Simulation summary

* Cu₃Mg₂SbO₆ [#167]: HSE06 magnetic moment 0.00 Bohr magnetons per atom